Computed values

* yttrium- and molybdenum-doped TiO₂ anatase (2 Y and 1 Mo in place of titanium in 16 formula units), lowest arrangement found, stress-free, space group P1, the ideal anatase cell's axes a ≤ b: DFT-LDA (remark: the same calculation in PBEsol on the r2SCAN+rVV10 structure missed its lab check) clamped-ion permittivity ε∞,a 6.33, b-axis optical permittivity 6.27, ε^∞_cc 5.78
* one H atom on suspended monolayer hexagonal BN with a 21.8° tilt boundary composed of pentagon and heptagon rings that has B–B bonds, the relaxed defect's two sides differ, and one is called the upper: r2SCAN+rVV10 (remark: barely checked against measurements) energy required to remove the atom from its most stable site to the free-atom state 1.52 eV, deepest-site binding energy relative to ½ H₂ (negative if favourable) 0.81 eV, energy relative to an adatom on the pristine sheet, at its deepest site -1.45 eV
* reaction Mo(N(CH3)2)2* → Mo(CH3NCH2)(N(CH3)2)* + H* on Mo/Si-terminated tetragonal MoSi2(110): RPBE//rev-vdW-DF2 (remark: this method puts whole depositions too far uphill) ΔrE for separately adsorbed species 0.15 eV
* a-InGaO (In:Ga = 1:5), Ga atom (bonded to 5 O at 1.83 to 2.18 Å), defect-free, quenched sample 3: LAK on r2SCAN geometries (remark: such values missed their lab check; a learned potential made the glass) C_Q (e²qQ/h) of ⁷¹Ga -20.1 MHz
* bare Mo(211) following nitrogen adsorption, 6.2 × 10¹⁴ cm⁻² N added, reaction N(g) → N(surface), 0.97 nm² cell: r2SCAN+rVV10 (remark: this method missed its lab check; r2SCAN+rVV10's magnetism here may be an artefact) cumulative average reaction energy up to this coverage, starting from zero -6.49 eV
* a-InZnO (In:Zn = 1:3), O atom (neighbours Zn at 1.95 Å (which has 4 O), Zn at 2.12 Å (4 O), In at 2.19 Å (5 O), In at 2.35 Å (6 O); 2.2 Å from the defect) at an O vacancy (charge +2; the missing O was bonded to 1 In and 4 Zn; nearest metals Zn at 2.0 Å, Zn at 2.1 Å, Zn at 2.3 Å, In at 2.4 Å and Zn at 3.0 Å), 1 eV broadening, energy scale calibrated to ZnO's measured peak: LAK with a full core hole on r2SCAN geometries (remark: not checked against measurements; a learned potential made the glass; includes a lasting rearrangement of the glass) O K-edge XANES peak height (absolute cross section, peak 1 of 2) 1.13 Mb, oxygen K-edge photoabsorption cross section at peak 2 of 2 0.81 Mb
* 4H-silicon carbide, Ag atom occupying a Si lattice site, 4H polytype, charge +1, spin 1, on the hexagonal site of Si, about C1 symmetry, nucleus: C with 4 Si at 1.87 to 1.89 Å, 2.9 Å from the atom with the most spin: HSE06 hybrid DFT ¹³C isotropic hyperfine parameter a_iso 7.57 MHz, axial component b of the carbon-13 hyperfine tensor (A∥ = a + 2b) 2.39 MHz, net unpaired spin inside the atomic Voronoi polyhedron 0.042 electrons, l = 0 projected spin population in the atom's PAW sphere 0.003 electrons, site-projected net spin of p character (PAW sphere) 0.025 electrons
* bixbyite indium sesquioxide in Ia3̄, C atom occupying an O lattice site paired with a Ga atom occupying an In lattice site, charge +3, spin 1/2, on the In site with 6 O at a mean 2.19 Å, about C1 symmetry, nucleus: In with 5 O at 2.09 to 2.31 Å, 3.4 Å from the atom with the most spin: DD-PBE0 on HSE06 geometries (remark: probably depends on the cell's size; the isotropic part lacks core polarization) indium-115 isotropic HFC constant 242 MHz, axial component of the ¹¹⁵In hyperfine tensor, (A∥ − a_iso)/2 1.06 MHz
* Al₃Zr (zirconium trialuminide) in I4/mmm, freestanding 0.44-nm-thick (101)-oriented thin film, D023 structure, 9 atomic layers, both faces Al-terminated and cut 0.49 Å above the next Al layer, 300 K, current along [1-1-1]: r2SCAN meta-GGA (remark: not checked against measurements; the relaxation wasn't fully converged; magnetic here, unlike the bulk, perhaps spuriously; functionals differ widely on its moments) ballistic conductance per unit width for a Fermi level shift of -0.2 eV 2.91 G₀/nm, ballistic conductance per unit width for a Fermi level shift of -0.1 eV 3.06 G₀/nm, ballistic conductance per unit width for a Fermi level shift of +0.1 eV 3.06 G₀/nm, ballistic conductance per unit width for a Fermi level shift of +0.2 eV 2.87 G₀/nm
* zincblende ZnS(110) surface with one H₂S adsorbed per surface Zn atom and 1/3 of the molecules dissociated to SH + H, band of the Zn-S stretch of SH bonded to Zn (one mode per cell) at the reacting site before the step S-H* + MoO2Cl2 → S-MoO2Cl* + HCl, 1.2 nm² cell: DFT (PBEsol) average length of the stretching bonds 2.287 angstrom
* CdTe:Br (F-43m, N_Br = 9.0×10²⁰ cm⁻³, 6.25% of Te sites), periodic array of neutral dopants, at the undoped r2SCAN+rVV10 lattice, no spin-orbit coupling: r2SCAN meta-GGA (remark: the same calculation in HSE06 missed its lab check; the sampled k-points may miss some valleys) conduction-electron optical mass m_opt 0.376 mₑ, unscreened plasma energy ħω_p 1.82 eV
* bimolecular gas-phase exchange GeH₂(CH₂CH₃)₂ + Zn(C₂H₅)₂ → GeH(CH₂CH₃)₃ + ZnH(C₂H₅): transition-state theory with Eckart tunneling on PW6B95-D3(BJ)//ωB97X-D3(BJ) (remark: not checked against measurements) log10 k at 100 °C (high-pressure limit, k in cm³ molecule⁻¹ s⁻¹) -34.1, log10 k at 200 °C (high-pressure limit, k in cm³ molecule⁻¹ s⁻¹) -30.3, log10 k at 300 °C (high-pressure limit, k in cm³ molecule⁻¹ s⁻¹) -27.8, log10 k at 400 °C (high-pressure limit, k in cm³ molecule⁻¹ s⁻¹) -26.1
* [Zr(C₄H₅NO₄)(OH)₂(H₂O)₂](aq), distorted pentagonal bipyramidal, singlet, ligand bound by 1 amine N and 2 carboxyl O; ligand, in any protonation state: L-aspartate: ωB97M-V/SMD//B3LYP-D4 with no outer waters HOMO level -10.162 eV, E_LUMO (possibly a diffuse state) 0.605 eV, Gibbs energy of solvation in a continuum solvent -247.8 kJ/mol, molecular dipole moment 17.86 D
* surface step Co(CO)₃(NO)(ads) → Co(CO)₂(NO)(ads) + CO(ads) on Al/Co-terminated CoAl(110) with a preadsorbed C₂H₅ coverage of 3.3 nm⁻², 0.91 nm² cell: harmonic transition-state theory on r2SCAN+rVV10//rev-vdW-DF2 (remark: the same calculation in rev-vdW-DF2 missed its lab check on clean surfaces' barriers; the energy of spin polarization is rev-vdW-DF2's; the saddle has no imaginary mode on a rigid slab; the slab's lower magnetic state isn't used; may be too fast, as any rise to the separated fragments isn't counted; further bonds break past the saddle) log10(kf/s⁻¹) at 200 °C 9.8, log10(kf/s⁻¹) at 300 °C 10.3, log10(kf/s⁻¹) at 400 °C 10.6
* initially bare monoclinic HfO2(-111), then modified (O replaced by 2 F: 3.1 per nm²), recoil ejection of HfF from the surface, kick along the outward normal to the group HfF as a whole with ligands that it shared with its neighbours, which has 4 Hf-O, 2 Hf-F and 1 F-Hf bonds to the surface and whose Hf lies 1.78 Å below the highest atom, 1.31 nm² cell at 0 K: r2SCAN molecular dynamics (remark: not checked against measurements; may be off, as the trajectory didn't conserve energy well) estimated asymptotic outward kinetic energy of HfF₂O for an initial recoil energy of 16.55 eV 0.29 eV
* homogeneous gas-phase protolytic reaction between SiH₂FN(CH₃)₂ and HF producing SiHF₂N(CH₃)₂ and H₂: PBE0-D3(BJ)//ωB97X-D3(BJ) enthalpy of reaction at 298 K -137.1 kJ/mol
* ZnInGaO₄ (indium gallium zinc oxide) in R3m, Sb atom occupying an In lattice site, ordered model, charge +2, no free-carrier scattering, 1e20 defects/cm³: r2SCAN + T-matrix and Boltzmann transport (remark: this method missed its lab check on dopants that give free carriers; the defect's scattering is probably a little low; the real, disordered material conducts heat much less well) κL ∥ c at room temperature 16.0 W/(m K)
* a Si dangling bond (backed by three N) with added S near the interface of Si3N4 on the polar faces of GaN, 1.0 Å into the amorphous Si3N4 from interface 2, the N face, (000-1), of GaN against Si3N4: HISS (remark: one site in one model; the site was built around H, so may be tight; a lower structure may be missing; the passivant also bonds to other atoms; its rebonding leaves an atom further out short of a bond; not checked against measurements) passivation reaction energy (negative if exothermic) exchanging atoms with orthorhombic S8 (Fermi level at mid-gap of GaN) -0.06 eV, passivation reaction energy (negative if exothermic) from H2S, releasing H2 (Fermi level at mid-gap of GaN) 0.43 eV
* Ti₅Si₃ (pentatitanium trisilicide) in P6₃/mcm, Mn5Si3-type structure, in tension along [2-1-10], other stresses relaxed: r2SCAN meta-GGA (remark: this method missed its lab check; run without spin, though a magnetic state lies lower at the highest stress) ideal tensile strength (ITS, first local maximum in true stress) 28.9 GPa, theoretical strength as a fraction of the modulus of elasticity E 0.115
* m-zirconium oxide, C atom occupying an O lattice site paired with a Mg atom occupying a Zr lattice site, charge 0, spin 1, on the O site with 3 Zr at a mean 2.09 Å, about C1 symmetry, nucleus: O with 3 Zr at 2.15 to 2.21 Å and 1 Mg at 2.27 Å, 2.7 Å from the atom with the most spin: r2SCAN on HSE06 geometries (remark: in a test radical the isotropic part was over 25% off the all-electron value) isotropic hyperfine parameter a for ¹⁷O -10.3 MHz, anisotropic part b of the ¹⁷O hyperfine interaction (A∥ = a_iso + 2b) -2.39 MHz
* RuSi (ruthenium monosilicide) in Pm3̄m, in shear on (123) along [11-1], other stresses relaxed: DFT (PBEsol) (remark: past the first instability in r2SCAN) shear stress based on instantaneous area at a shear strain γ of 14% 16.3 GPa, shear stress based on instantaneous area at a shear strain γ of 17.5% 18.2 GPa, shear stress based on instantaneous area at a shear strain γ of 21% 19.2 GPa, shear stress based on instantaneous area at a shear strain γ of 24.5% 19.3 GPa, shear stress based on instantaneous area at a shear strain γ of 28% 18.6 GPa
* O vacancy close to the GaN(0001)/Al₂SiO₅ interface, 4.0 Å into the amorphous Al2SiO5 from interface 1, the Ga face, (0001), of GaN against Al2SiO5, at a site bonded to 2 Al + 1 Si, Fermi level at the VBM of GaN, against O2 molecules: HISS (remark: one site in one model; a nearby site is lower; a lower state of another sort isn't counted; includes a wider rearrangement of the stack; a lower structure may be missing; not checked against measurements) ΔHf (q = +2) -0.07 eV
* the aqueous reaction H2O2 + H10O7Si5 (SMILES O[Si]1(O)O[SiH2]O[SiH2]O[SiH2]O[SiH2]O1) → Si(OH)2(OOH)(OSiH2OSiH2OSiH2OSiH2OH), undissociated molecules at 1 mol/L in pure water, no explicit solvent: PBE0-D3(BJ)/SMD//B3LYP-D4 (remark: checked against only a few measurements) free energy of reaction ΔGr (T = 25 °C) 48.1 kJ/mol
* single Ir adatom at an A-type step on Ir(111) with Ru in every other edge site: transition-state theory on r2SCAN+rVV10 with PBEsol's prefactor (remark: this method missed its lab check on barriers; the slab's magnetism may be an artefact; the added element's arrangement is assumed; the prefactor is assumed, and may be tenfold off) push-out rate per path for descending the step at 25 °C 1.9e+09 s⁻¹
* Na₂Si₂O₅ glass, one Ar atom, at one cell's bottleneck, in a ring of 3 Na, 3 Si and 6 O atoms, centred 1.04 Å from the nearest atom of the undisturbed glass, closest contact Ar to Na 2.58 Å: rev-vdW-DF2 on r2SCAN+rVV10 geometries (remark: not checked against measurements; a learned potential made the glass; bonds of the glass change) bottleneck energy of the easiest permeation path through the glass, relative to the permeant in vacuum 1.93 eV, ETS − E_min for diffusion (TS: highest point of the easiest path through the glass, min: lowest-energy site) 1.90 eV
* B1 magnesia, Al atom occupying a Mg lattice site paired with the H interstitial, charge 0, Cs symmetry, local vibrational mode: the 3rd highest of 4: r2SCAN meta-GGA harmonic wavenumber 1499 cm-1, harmonic vibrational frequency (78-site supercell, single k-point) 1523 cm-1, ω_harm (defect H → D) 1089 cm-1, harmonic vibrational frequency with ¹⁸O substituted for ¹⁶O at an O site 1.79 Å from the defect Al atom 1497 cm-1
* the (43-74) twin boundary in WC-type TaN: r2SCAN + Landauer transport (remark: this method missed its lab check on pure metals' clean boundaries; a lower structure may exist; sensitive to the cell, as the crystal has few channels) spin-up channel area-specific resistance 103 fΩ m², spin-down channel area-specific resistance 196 fΩ m²
* zinc-blende indium(III) phosphide, O atom occupying a P lattice site paired with a Si atom occupying an In lattice site, charge 0, atom: P with 1 Si at 2.28 Å and 3 In at 2.58 to 2.62 Å, 2.3 Å from the defect: r2SCAN ΔSCF (remark: such values missed their lab check, which had only other elements; one k-point can split like atoms by about 0.3 eV) P 2p core-level shift relative to the perfect crystal 0.33 eV, initial-state P 2p binding-energy shift with respect to the pristine crystal 0.25 eV, final-state term of the P 2p CLS (referenced to the defect-free bulk) 0.08 eV
* zircon-type ZrSiO₄, H interstitial paired with the H interstitial, charge 0, C2 symmetry, local vibrational mode: the 2nd highest of 2, mainly a rattling of the whole H2 molecule: PBEsol at r2SCAN's lattice harmonic wavenumber 1149 cm-1
* a-InGaO (In:Ga = 1:2), O atom (bonded to 3 In and 1 Ga at 2.09 to 2.40 Å), defect-free, quenched sample 7: LAK on r2SCAN geometries (remark: such values missed their lab check; a learned potential made the glass) ¹⁷O quadrupole coupling C_Q (eQV_zz/h) 3.43 MHz
* aqueous-phase scission of the silicon–germanium bond in Si(GeH₃)(OH)F-GeH₃ (a molecular model for SiGe) by the OH⁻ ion, 3 further explicit waters, etchant at 1 mol/L, associative path: LC-ωPBE-D3(BJ)/SMD//B3LYP-D4 (remark: this method missed its lab check; the change with temperature is unreliable; ωB97M-V's barriers for Ge and SiGe are far above those from measured etch rates) log₁₀(k_TST/s⁻¹) per bond (80 °C, [etchant] = 1 M) 6.5
* glassy HfF₄, ligand transfer F* + Si(CH3)3(NMe2) → NMe2* + SiF(CH3)3, which hands NMe2 to a top Hf atom (originally bonded to 6 F), 1.39 nm² cell: ωB97M-V//r2SCAN+rVV10 (remark: r2SCAN+rVV10 missed its lab check on barriers; one site of one small amorphous model) activation energy Ea, referenced to the adsorbed state 1.42 eV, transition-state energy relative to the separated reactants -0.29 eV, reverse activation barrier relative to the adsorbed products 0.72 eV, overall activation energy with desorption included, taken as the largest climb from any state to a later one 1.51 eV